{"formula": "amorphous InGaZnO₄ generated with a cooling rate of 3 K/ps", "case": "Ga atom (bonded to 5 O; to 4 O without the defect; 2.34 Å from the defect) at interstitial H (charge +1; as a hydroxyl; nearest metals Ga at 2.3 Å, Ga at 2.4 Å, In at 2.6 Å, Ga at 3.0 Å and Ga at 3.0 Å)", "xc": "LAK on r2SCAN geometries", "remark": "such values missed their lab check; a learned potential made the glass", "quadrupole coupling C_Q of ⁷¹Ga [MHz]": 21.6}